Computed values

InGaZnO4 (amorphous), O atom (neighbours Zn at 1.95 Å (which has 4 O), Zn at 2.04 Å (4 O), In at 2.13 Å (5 O), In at 2.38 Å (6 O); 2.61 Å from the defect) at interstitial H (charge 0; as H on metal; nearest metals Zn at 1.7 Å, In at 1.9 Å, Ga at 2.8 Å, Zn at 2.8 Å and In at 2.9 Å) by DFT-r2SCAN (remark: a learned potential made the glass; the structure isn't a minimum in HSE06; this form is never the stable one in HSE06) => oxygen-17 isotropic hyperfine coupling (HFC) -12.7 MHz, ¹⁷O hyperfine principal value (smallest in magnitude) -0.8 MHz, ¹⁷O HFC tensor principal value of intermediate magnitude -0.8 MHz, largest-magnitude principal component of the oxygen-17 hyperfine interaction -36.6 MHz